First-principles data

We ran r²SCAN on Ni_{Ru} in RuAl (space group #221) and found that its defect relaxation volume (216-site supercell) is -2.8 Å³, its shortest defect–Al distance is 2.59 angstrom and its QTAIM charge of the Ni defect atom is -1.05 e.
When the etch step (*O)TiF3 + HF(g) + H2O(g) → *OH + H2O(g) + TiF4(g) (HF breaking the last Ti-O back bond, with H2O as the proton's relay; once the site has reacted with 2 HF; Ti in place of the reacting Si atom; the site also has a dative bond to *OH) on SiO2(101) surface in the α-cristobalite phase with a silanol number of 4.9 OH/nm² (single silanols) (1.63 nm² cell) is calculated with r²SCAN+rVV10 (remark: the saddle covers only a later part of the step), the zero-point correction to the activation barrier (from an intermediate) is -0.06 eV and the transition-state ZPVE relative to that of the separated reactants is 0.17 eV.
When an isolated slab with 6 metal-atom layers built from bulk P21/c ZrO2 in the (-111) orientation (bare) is calculated with r²SCAN+rVV10 (remark: not checked against measurements), the mean interplanar spacing of cation planes 1 and 2 over both film surfaces, indexed from each surface inwards is 3.175 angstrom, the mean interplanar spacing of cation planes 2 and 3 over both film surfaces, indexed from each surface inwards is 3.166 angstrom and the mean interplanar spacing of cation planes 3 and 4 over both film surfaces, indexed from each surface inwards is 3.167 angstrom.
When scission of surface-bound P2 to 2 surface-bound P atoms on the Al/Sc termination of Al3Sc(111) is calculated with harmonic transition-state theory on rev-vdW-DF2 (remark: this method missed its lab check on barriers), the log10 of the forward rate coefficient in s⁻¹ at 200 °C is 8.0, the log10 of the forward rate coefficient in s⁻¹ at 300 °C is 8.8, the log10 of the forward rate coefficient in s⁻¹ at 400 °C is 9.4 and the log10(k_rev/s⁻¹) at 300 °C, per site at unit coverages is 4.0.
We ran CCSD(T)//ωB97X-D3(BJ) on the gas-phase dissociation MeOCH2CH2OMe → CH3OCH2CH2O + CH3 (parent molecule: 1,2-dimethoxyethane) (remark: not checked against measurements) and found that its energy required to break the bond at T = 0 K is 3.52 eV.
When dissociative electron attachment to gas-phase As(OH) giving OH⁻ and As is calculated with PBE0-D3(BJ)//ωB97X-D3(BJ) (remark: not checked against measurements), the 0 K thermochemical threshold energy is 1.62 eV.
When a 4-layer stack of InSe in AbbA BaaB AccA CaaC stacking (sites lettered from the bottom, anions in capitals) is calculated with LDA (remark: not checked against measurements), the electrostatic potential offset of layer 2 relative to layer 1 (averaged over each layer's atoms, layers labelled from the bottom) is 22.8 mV, the electrostatic potential offset of layer 3 relative to layer 2 (averaged over each layer's atoms, layers labelled from the bottom) is -15.6 mV and the electrostatic potential offset of layer 4 relative to layer 3 (averaged over each layer's atoms, layers labelled from the bottom) is -18.5 mV.
We ran HSE06 on r²SCAN geometries on an In atom (neighbours O at 2.04, 2.13, 2.13, 2.15 and 2.16 Å; nearest metal Ga at 3.01 Å; 4.63 Å from the defect) at an O vacancy (charge +1; the missing O was bonded to 3 Ga; nearest metals Ga at 1.8 Å, Ga at 2.0 Å, Ga at 2.2 Å, In at 3.3 Å and Ga at 3.4 Å) in amorphous In-Ga-O with In:Ga = 1:2 (remark: a learned potential made the glass; this form is never the stable one in HSE06) and found that its s-orbital spin population in the atom's PAW sphere is 0.002 electrons, its p-projected spin density integrated over the atomic PAW sphere is 0.002 electrons and its d-orbital spin population in the atom's PAW sphere is 0.001 electrons.
We ran DD-PBE0 on HSE06 geometries on interstitial Os in diamond cubic Si (space group Fd-3m) (charge +1, spin 1/2, about D2d symmetry, nucleus: Si with 4 Si at 2.33 to 2.36 Å, 4.79 Å from the atom with the most spin, mean of 4 alike) (remark: sensitive to the k-mesh) and found that its Voronoi spin population of the atom is 0.003 electrons.
We ran HSE06 on LuRhSn (space group #189) (r2SCAN structure) and found that its resistivity–mean free path product for transport along a, constant-λ approximation is 21.3 ×10⁻¹⁶ Ω m², its ρ₀λ product along c (constant mean free path approximation) is 15.6 ×10⁻¹⁶ Ω m² and its product of bulk resistivity and electron mean free path ρ_0λ (constant λ, conductivity averaged over directions) is 19.0 ×10⁻¹⁶ Ω m².
We ran transition-state theory on r²SCAN-D4//PBE0-D3(BJ) on the gas-phase reaction PH2(NEtMe) → PH3 + MeN=CHMe (remark: not checked against measurements) and found that its log10 of the first-order rate coefficient at the high-pressure limit, in s⁻¹, at 200 °C is -21.0, its log10 of the first-order rate coefficient at the high-pressure limit, in s⁻¹, at 300 °C is -15.0 and its log10 of the first-order rate coefficient at the high-pressure limit, in s⁻¹, at 400 °C is -10.8.
We ran PBEsol on Si-doped tetragonal HfO2 (P42/nmc) with 6.25% of the cation sites substituted (clamped to the polar phase's (001) plane at +2% biaxial strain, in its own lowest orientation, one quasi-random Hf30Si2O64 cell) (remark: the same calculation in r2SCAN+rVV10 missed its lab check; the tetragonal cell is distorted, and is tetragonal only on average) and found that its orientationally averaged static dielectric constant, clamped cell is 20.7, its static κ normal to the film at fixed strain, in-plane fourfold axis is 22.9, its smallest principal static relative permittivity, strain-clamped is 17.7, its intermediate principal low-frequency dielectric constant at constant strain, ionic plus electronic is 21.4 and its largest principal static ε_r at constant strain is 23.1.
When the gas-phase ligand exchange Pt(CH3)3Cp + AlH3 → PtH(CH3)2Cp + AlH2(CH3) is calculated with transition-state theory with Eckart tunneling on ωB97M-V//ωB97X-D3(BJ) (remark: not checked against measurements), the log10 k_HPL at 100 °C (k in cm³/molecule/s) is -20.9, the log10 k_HPL at 200 °C (k in cm³/molecule/s) is -19.6, the log10 k_HPL at 300 °C (k in cm³/molecule/s) is -18.7 and the log10 k_HPL at 400 °C (k in cm³/molecule/s) is -18.0.
When a Si_{Hf}-Y_{Hf} pair in baddeleyite-type HfO2 (charge -1, C1 symmetry) is calculated with PBEsol at r²SCAN's lattice (remark: the structure may be metastable in r2SCAN), the mean separation of the defect's silicon atom from 3 neighbouring oxygen atoms is 1.660 angstrom.
When an O atom (bonded to 2 In and 2 Zn at 2.01 to 2.29 Å) in amorphous phase of In-Ga-Zn-O with 5:1:6 cation stoichiometry (defect-free, quenched sample 3) is calculated with r²SCAN with semicore states (remark: such values missed their lab check; a learned potential made the glass), the NQCC C_Q for ¹⁷O is -3.23 MHz.
We ran ωB97M-V/SMD//B3LYP-D4 on the aqueous cleavage of the Ge-H bond of GeH(GeH3)2-H (a cluster model of germanium) by HF with acetic acid (3 further explicit waters, etchant at 1 mol/L, its parts already together, direct path with no adduct) (remark: this method missed its lab check; ωB97M-V's barriers for Ge and SiGe are far above those from measured etch rates) and found that its maximum Gibbs energy rise from the reactants or any minimum to a later transition state at 25 °C is 134.9 kJ/mol and its base-10 logarithm of the per-bond Eyring rate in s⁻¹ at 25 °C and a pre-associated etchant concentration of 1 mol L⁻¹ is -10.8.
When the reaction of aqueous HCl with Ga(OH)2(H2O)-OZn(OH)(H2O)2 (a model cluster for oxides of In, Ga, Zn or Sn, including IGZO and ITO) that breaks the Ga-O bond (3 further explicit waters, etchant at 1 mol/L, its parts already together, a path on which the metal first binds the new group) is calculated with ωB97M-V/C-PCM//B3LYP-D4 (remark: this method missed its lab check; includes the metal's uptake of water; the metal may hold too few waters; forms with a further bridge, which can be much lower, were left out), the complexation free energy at 25 °C (reactant complex minus separated reactants) is -70.7 kJ/mol, the Gibbs free energy change at 25 °C from the separated reactants to transition state 1 (Ga-Cl bond-forming step) is -55.4 kJ/mol, the G_rel of the intermediate after coordination of a new non-water ligand to the metal and before bond cleavage (25 °C, reference: separated reactants) is -61.4 kJ/mol, the Gibbs free energy of TS2 (Ga–O bond cleavage) relative to the separated reactants at 25 °C is -37.1 kJ/mol and the Gibbs free energy of the product complex relative to the separated reactants at 25 °C is -29.3 kJ/mol.
We ran rev-vdW-DF2 on the reaction CH3CH2C(O)CHCHCHCH* + O* → CH3CHC(O)CHCHCHCH* + OH* on Rh(111) (remark: not checked against measurements) and found that its reaction energy with each species adsorbed separately is -0.13 eV.
We ran r²SCAN+rVV10 on an isolated slab with 6 metal-atom layers built from bulk ferroelectric Pca21 Hf0.5Zr0.5O2 in the (001) orientation (polar axis c, Hf and Zr in alternate planes, 1×2 cell, with 2 × (OH⁻ added on the positive face and H⁺ added on the negative face), doped with 1 La for Hf and 1 interstitial H per 53 Å² cell, dopants in the middle layers) (remark: not checked against measurements; includes a lasting rearrangement of the host) and found that its mean La ECoN is 6.1, its average length of the bonds formed by lanthanum is 2.382 angstrom, its mean La Bader charge is 2.16 e, its shortest lanthanum–hydrogen distance is 3.19 angstrom and its average bond vector change in regions remote from the dopants is 0.14 angstrom.
When the gas-phase reaction Pt(EtCp)Me3 → PtMe3 + EtCp is calculated with PBE0-D3(BJ) (remark: not checked against measurements), the DH_298 (bond dissociation enthalpy) is 293.9 kJ/mol and the ΔS of reaction at T = 298 K and p = 1 bar is 225 J/(mol K).
We ran r²SCAN on the 3C polytype of SiC (F-43m) in which phosphorus substitutes for 1.56% of the carbon atoms (7.6×10²⁰ dopants per cm³) (periodic array of neutral dopants, at the undoped r2SCAN lattice, no spin-orbit coupling) (remark: not checked against measurements) and found that its Fermi-surface band velocity as a fraction of the undoped band's, corrected for folding by the dopant superlattice is 1, its spectral weight retained by the unfolded band at E_F is 95 %, its P-projected weight of the band at E_F is 1.9 % and its fraction of the band on the replaced host atom prior to doping, at the Fermi surface is 0.4 %.
When gaseous ReI (name: rhenium monoiodide) is calculated with binary-encounter-Bethe (BEB) theory on Hartree-Fock orbitals with an ωB97M-V threshold (remark: not checked against measurements; Hartree-Fock's electronic state may differ from DFT's; a ground state's spin is unsure), the Maxwellian-averaged ionization rate coefficient at an electron temperature of 2 eV is 9.1e-16 m³/s, the Maxwellian-averaged ionization rate coefficient at an electron temperature of 3 eV is 5.4e-15 m³/s, the Maxwellian-averaged ionization rate coefficient at an electron temperature of 5 eV is 2.7e-14 m³/s and the Maxwellian-averaged ionization rate coefficient at an electron temperature of 10 eV is 1.1e-13 m³/s.
We ran HSE06 ΔSCF on the mean line of the regular Hf atoms inside the amorphous HfO2 in a stack of HfO2-on-GaAs heterostructure with (110) substrate orientation (remark: one small model of the interface) and found that its Hf 4f binding energy measured from the GaAs valence-band maximum minus that of gaseous HfF4 measured from the vacuum level is -8.44 eV.
We ran HSE06 on interstitial F in amorphous In-Ga-Zn oxide (In:Ga:Zn = 4:2:3) (at a site where it rests at charge -1 as a fluoride ion, with F bonded to Ga at 2.14 Å, In at 2.16 Å, Fermi level at the conduction band minimum, against ½F2) (remark: a learned potential made the glass; not checked against measurements; one site in one model) and found that its formation energy of the defect in the -1 charge state is -3.48 eV.
We ran HSE06+rVV10 on r²SCAN+rVV10 geometries on one chromium atom on an unsupported 1T-SnS2 monolayer with two sulfur vacancies, one on each side, at the closest possible distance (remark: not checked against measurements) and found that its out-of-plane migration barrier through the layer from the landing site is 1.45 eV and its permeation barrier across the sheet, referenced to the lowest-energy site is 2.79 eV.
We ran scalar-relativistic ωB97M-V on an isolated neutral N–W atom pair (lowest electronic state found, classical scattering by the repulsive part of the potential, by centre-of-mass energy) (remark: not checked against measurements) and found that its cross section for momentum transfer at an energy of 100 eV is 2.63 Å², its cross section for momentum transfer at an energy of 300 eV is 1.66 Å², its cross section for momentum transfer at an energy of 1000 eV is 0.856 Å² and its cross section for momentum transfer at an energy of 3000 eV is 0.409 Å².
When the exchange of a solute Mn atom with a neighboring Cu vacancy in Cu (space group #225) (2.53 Å jump with fractional vector 0, 0.5, 0.5) is calculated with RPBE (remark: not checked against measurements), the saddle-point energy relative to the initial state is 0.53 eV.
When fcc Ir Σ7 (321)[-111] symmetrical tilt boundary containing O (substituting on the most open Ir site, one solute atom per 0.83 nm²) is calculated with r²SCAN (remark: this method missed its lab check), the solute segregation energy, referenced to a substitutional site in bulk Ir (negative values favour segregation) is -1.12 eV.
We ran transition-state theory on optB88-vdW//r²SCAN+rVV10 (no better than guessing on published processes) on the initial uptake of tricarbonyl(trimethylenemethane)ruthenium after the inhibitor benzenethiol (100 Pa; a full layer wherever it stays) on bare TiN(100) versus amorphous SiO2 with 4.1 OH per nm² (precursor at 10 Pa) (remark: r2SCAN+rVV10 missed its lab check on sticking probabilities; first steps on ideal surfaces, not a film's selectivity; one patch of a glass that a learned potential made; the limits are for a further step that takes 1 s or no time; the reference surface relaxed to a lower form; the slab has a lower form; this approach missed its lab check on selectivity; uptake on TiN(100) is rough) and found that its lower bound on log10 of the TiN(100):SiO2 uptake-rate ratio at 150 °C is -11.4, its lower bound on log10 of the TiN(100):SiO2 uptake-rate ratio at 250 °C is -9.5, its lower bound on log10 of the TiN(100):SiO2 uptake-rate ratio at 350 °C is -8.1, its upper limit of the base-10 logarithm of the uptake rate on TiN(100) relative to SiO2 at 150 °C is -8.6, its upper limit of the base-10 logarithm of the uptake rate on TiN(100) relative to SiO2 at 250 °C is -5.0 and its upper limit of the base-10 logarithm of the uptake rate on TiN(100) relative to SiO2 at 350 °C is -2.2.
We ran HSE06 (partly with r²SCAN force constants) + T-matrix and Boltzmann transport on Fe on Si's site in 4H-SiC (space group P63mc) (4H polytype, hexagonal (h) Si site, charge -1, 5 unpaired electrons, no free-carrier scattering, 1e20 defects/cm³) (remark: the same calculation in r2SCAN missed its lab check on dopants that give free carriers; the defect's scattering is probably a little low; leaves out scattering by the defect's spin or reorientation) and found that its mode-averaged phonon-defect scattering rate at 2 THz with only the interatomic force constants (IFCs) perturbed is 0.068 ns⁻¹, its mode-averaged phonon-defect scattering rate at 3 THz with only the interatomic force constants (IFCs) perturbed is 0.34 ns⁻¹, its mode-averaged phonon-defect scattering rate at 4 THz with only the interatomic force constants (IFCs) perturbed is 1.1 ns⁻¹, its mode-averaged phonon-defect scattering rate at 6 THz with only the interatomic force constants (IFCs) perturbed is 8.3 ns⁻¹, its mode-averaged phonon-defect scattering rate at 8 THz with only the interatomic force constants (IFCs) perturbed is 61 ns⁻¹ and its mode-averaged phonon-defect scattering rate at 12 THz with only the interatomic force constants (IFCs) perturbed is 50 ns⁻¹.
When a W atom (in F4W; bonded to 4 F, and to Mo of the surface) of the adsorbed product of the step WF5* → WF4* + F* (earlier: WF6 dissociates at its bond to F) on clean Mo(110) (coverage 0.89 per nm²) is calculated with RPBE ΔSCF on r²SCAN+rVV10 geometries (remark: its lab check passed, but had no case like this; its calibration, in a metal, may not carry over; the product may have lower forms; less sure for a transition metal in a compound), the W 4f7/2 XPS peak position on a Fermi-referenced binding-energy scale calibrated with one measured line is 32.85 eV.
We ran PBE0-D3(BJ) on the gas-phase reaction Zr(OEt)4 + NH3 → Zr(NH2)(OEt)3 + EtOH and found that its absolute wavenumber of the transition state's imaginary normal mode is 812 cm^-1, its r‡(N···H), breaking is 1.356 angstrom, its r‡(Zr···O), breaking is 2.275 angstrom, its d_TS(O-H), forming bond is 1.147 angstrom and its d_TS(Zr-N), forming bond is 2.254 angstrom.